Calculated properties

r2SCAN meta-GGA run on trigonal HfTa₁₀Nb₃C₇ (P3, trigonal) finished: atomic volume = 14.0 Å3/atom
r2SCAN meta-GGA run on Ga2BiSb2 (P3m1) finished: atomic volume = 30.5 Å3/atom